{"formula": "tetragonal AgPd5Si", "sg": "P4/mmm", "case": "Au replacing Pd (12-fold site), 1 in 20", "xc": "AM05", "remark": "doubtful: it includes the strain energy of another functional's geometry", "energy of substitution [eV]": -0.2}
{"formula": "tetragonal Al3CuPt4Sr2", "sg": "P-4m2", "case": "Li replacing Cu, 1 in 4", "xc": "r²SCAN", "energy of substitution [eV]": -0.6}
{"formula": "rhombohedral ZnLa3N", "sg": "R-3c", "case": "F replacing N, 1 in 6", "xc": "r²SCAN", "energy of substitution [eV]": -2.2}
{"formula": "anti-NiAs-type niobium nitride", "case": "Se replacing N, 1 in 18", "xc": "rev-vdW-DF2", "remark": "doubtful: it includes the strain energy of another functional's geometry", "energy of substitution [eV]": 6.1}
{"formula": "tetragonal Ni3RuY2Si4", "sg": "P-4m2", "case": "Mn replacing Ni (4-fold site), 1 in 12", "xc": "BEEF-vdW", "remark": "doubtful: it includes the strain energy of another functional's geometry", "energy of substitution [eV]": 0.7}
{"formula": "m-zirconia", "case": "Ru replacing Zr, 1 in 8", "xc": "r2SCAN-L", "remark": "doubtful: it includes the strain energy of another functional's geometry", "energy of substitution [eV]": 8.7}
{"formula": "tetragonal Pd5Y2Si2", "sg": "P4/mmm", "case": "Zn replacing Si, 1 in 8", "xc": "GGA-PBEsol", "energy of substitution [eV]": 1.3}
{"formula": "tetragonal Cu4O3", "sg": "I4_1/amd", "case": "P replacing Cu (4-fold site), 1 in 16", "xc": "r2SCAN+D3(BJ)-ATM", "remark": "doubtful: it includes the strain energy of another functional's geometry", "energy of substitution [eV]": -0.8}